dried amorphous SiO₂ surface exposing strained Si sites (free OH density 1.4 nm⁻²), reaction RuCp2 → Ru(C5H5)* + C5H5* (opening one of the surface's Si-O bonds; RuCp2 = bis(cyclopentadienyl)ruthenium), 1.45 nm² cell; ωB97M-V//r²SCAN+rVV10 (remark: not checked against measurements; one patch of a glass that a learned potential made; the slab has a lower form); reaction energy before product desorption, relative to the separated reactants 0.11 eV
amorphous HfO₂ bearing 6.7 fluorine atoms per square nanometer, reaction Ru(tmm)(CO)3 → Ru(tmm)(CO)2* + CO (Ru(tmm)(CO)3 = tricarbonyl(trimethylenemethane)ruthenium) at a full inhibitor layer of butanethiol (bound by BuSH + F* → C4H9S* + HF; 4.2 per nm²), 1.19 nm² cell; r²SCAN+rVV10 (remark: not checked against measurements; a higher saddle may lie on the way; a surface atom is drawn up, over an unknown barrier; an unconfirmed saddle; one patch of a glass that a learned potential made; the slab has a lower form); transition-state energy referenced to the reactants at infinite separation 2.48 eV; ΔE‡ (from the adsorbed state) 3.17 eV; shift of the transition-state energy by the inhibitor, inhibited less uninhibited surface, each at its best site 1.85 eV
bare copper(111), reaction Ru(EtCp)2 → C14H17Ru* + H* (by C-H scission; Ru(EtCp)2 = bis(ethylcyclopentadienyl)ruthenium) at a full inhibitor layer of butyl(dimethylamino)dimethylsilane (bound by SiMe2(nBu)(NMe2) → SiC8H20N* + ½ H2; 1.3 per nm²), 1.48 nm² cell, gas at 10 Pa; transition-state theory on rev-vdW-DF2//r²SCAN+rVV10 (remark: not checked against measurements; an unconfirmed saddle; with estimated vibrations); Arrhenius activation energy referenced to the adsorbed state at 250 °C 1.73 eV; log10 of the forward rate constant from the adsorbed state (s⁻¹) at 250 °C -2.8; log10 of the rate constant of the reverse reaction in s⁻¹ at 250 °C 2.4; log10 of the reaction probability per surface collision at 250 °C -14.7
bare molybdenum(110), reaction [C4H9S]* + Si(NCO)4 → NCO* + [C4H9S]Si(NCO)3 at a full inhibitor layer of butanethiol (bound by BuSH → C4H9S* + ½ H2; 5.9 per nm²), 1.54 nm² cell, gas at 10 Pa; transition-state theory on r²SCAN+rVV10 (remark: not checked against measurements; from a constrained structure, not a true saddle; the top may be a constrained point on the way into the layer; with estimated vibrations); log10 of the net rate per site in s⁻¹ at 150 °C, ignoring competing reactions -26.6; log10 of the net rate per site in s⁻¹ at 250 °C, ignoring competing reactions -22.7; log10 of the net rate per site in s⁻¹ at 350 °C, ignoring competing reactions -20.0